DFT results

Within rSCAN, MgHfSb (space group P4/nmm, no. 129) is found to have a formation energy from the elements of -0.51 eV per atom.
Na2BaSnCl6 (space group R3) was studied in HSE06 hybrid DFT, where its lowest q = 0 optical phonon frequency ν_opt (minus sign if imaginary) equals 63.18 1/cm.
Within r²SCAN+D4, In2Al2P3As (space group Fmm2, no. 42) is found to have a calculated energy band gap of 1.70 eV.
Within DSH, K3AlP2 (space group Ibam) (+2.4% biaxial strain in the (001) plane, other dimensions held) is found to have a calculated energy band gap of 1.83 eV.
Within DFT (PBEsol), Cs2GeCl4Br2 (space group I4/mmm, no. 139) is found to have a formation energy from the elements of -1.44 eV per atom.
Within PET-OMat-S (machine-learned potential), Be3HgS4 (space group Cmmm, no. 65) is found to have a formation energy from the elements of -0.22 eV per atom.
Within HISS, V2CuAl (space group P4/mmm, no. 123) is found to have an atomic volume of 12.9 A^3/atom.
Within HISS, Al4CO4 (space group I-4) is found to have a lowest q = 0 optical phonon frequency ν_opt (minus sign if imaginary) of 280.5 1/cm.
Within DFT (PBEsol), Sr3Ti2SnO9 (space group P-3m1, no. 164) (remark: without LO-TO splitting) is found to have a highest-frequency Γ mode without LO–TO splitting of 823 1/cm.
Within HISS, SrAuZn2Ge (space group I4mm, no. 107) is found to have a density of states within about 0.2 eV of the Fermi energy of 0.256 states/eV per atom.
PbGe3O8 (space group Cmmm, no. 65) was studied in DFT-LDA, where its bulk modulus equals 226 GPa.
YSc2AlN4 (space group R-3m, no. 166) (+0.8% equibiaxial strain in (10-10)) was studied in DFT (PBEsol), where its lowest q = 0 optical phonon frequency ν_opt (minus sign if imaginary) equals 131.7 1/cm.
Ca2Pd2Zn (space group Immm, no. 71) was studied in PET-OMAD-S (machine-learned potential) (remark: without LO-TO splitting), where its highest-frequency Γ mode without LO–TO splitting equals 212 1/cm.
Within DFT (PBEsol), CuIn (space group C2/m, no. 12) is found to have a ρ of 8.527 g/cm^3, a mean nearest-neighbour distance of 2.634 Å, a cell length a of 8.633 Å, a lattice constant b of 3.336 Å, a c-axis lattice parameter of 6.093 Å and a lattice angle β of the conventional cell of 127.6 deg.
Within HSE06+BSE, BaBiSbO6 (space group P312, no. 149) is found to have a binding energy of the lowest Q = 0 exciton of 0.857 eV and an E_opt (first bright exciton) of 2.746 eV.
Ba3SiSe5 (space group I4/mcm) was studied in DFT (PBEsol), where its lowest q = 0 optical phonon frequency ν_opt (minus sign if imaginary) equals 39.45 1/cm, its ⟨ε∞⟩ equals 6.462, its polarization-averaged long-wavelength refractive index equals 2.542 and its double refraction (ne − no) equals 0.050.
Within HSE06 hybrid DFT, CaGa2SiPN3 (space group Cm, no. 8) is found to have a calculated energy band gap of 2.08 eV.
Within DFT (PBEsol), ZrSi2C3 (space group Imm2) (remark: without LO-TO splitting) is found to have a highest-frequency Γ mode without LO–TO splitting of 789 1/cm.
Sr2HfZrO6 (space group Cm, no. 8) was studied in SevenNet-0 (machine-learned potential), where its formation energy from the elements equals -3.27 eV per atom.
Within MS-B86bl, HfZr3Pt2 (space group P4mm, no. 99) is found to have a calculated energy band gap of 0.00 eV.
Within HSE06 hybrid DFT, Ga2AlP2Sb (space group P3m1) (at 1.5 GPa) is found to have a calculated energy band gap of 0.61 eV.
Within LAK, W3Te5S (space group Cm, no. 8) is found to have a calculated energy band gap of 1.05 eV.
BaCu2O2 (space group I41/amd) was studied in DFT (PBEsol), where its isotropic shear modulus μ (Hill approximation) equals 21.89 GPa, its VRH Young's modulus equals 59.98 GPa, its second-order elastic constant C11 equals 106.3 GPa, its second-order elastic constant C12 equals 39.13 GPa, its second-order elastic constant C13 equals 68.13 GPa and its second-order elastic constant C33 equals 167.9 GPa.
Within DFT (PBEsol), Rb2YSbTe4 (space group P2/m, no. 10) is found to have a Debye characteristic temperature from elastic data of 180.8 K.
Within r2SCAN meta-GGA, HfNb4 (space group R-3m, no. 166) is found to have a lowest q = 0 optical phonon frequency ν_opt (minus sign if imaginary) of 97.20 1/cm.
Within HSE06 hybrid DFT, MgCd3Te4 (space group I-42m, no. 121) is found to have a calculated minimum direct energy gap of 1.942 eV.
Within rev-vdW-DF2, Y3Tl3S3TeSe2 (space group Cm, no. 8) is found to have a formation energy from the elements of -1.50 eV per atom.
Sr2ZnS2F2 (space group P-4m2) was studied in DFT-LDA, where its formation energy from the elements equals -2.90 eV per atom.
Within HSE06 hybrid DFT, Cd6HgSe3Te4 (space group R3m) is found to have a calculated minimum direct energy gap of 0.737 eV and a hole conductivity effective mass (directional harmonic mean) of 0.234 m_e.
Within HSE06+D3(BJ), ReMoS3Te (space group P3m1) is found to have a density of states within about 0.2 eV of the Fermi energy of 0.280 states/eV per atom, an isotropic shear modulus μ (Hill approximation) of 51.73 GPa, a VRH Young's modulus of 126.6 GPa, a second-order elastic constant C11 of 238.9 GPa, a second-order elastic constant C12 of 48.63 GPa and a second-order elastic constant C13 of 26.46 GPa.
Al6P5As (space group C222) was studied in GFN1-xTB (tight binding), where its isotropic shear modulus μ (Hill approximation) equals 36.49 GPa, its VRH Young's modulus equals 93.20 GPa, its Poisson's ratio (Hill) equals 0.277, its Vickers hardness (empirical model) equals 5.511 GPa, its aggregate compressional wave velocity VP equals 6.843 km s⁻¹ and its vt (polycrystal) equals 3.800 km s⁻¹.
SrSnO3 (space group Cmcm) was studied in r²SCAN+D3(BJ)-ATM (remark: without LO-TO splitting), where its highest-frequency Γ mode without LO–TO splitting equals 686 1/cm.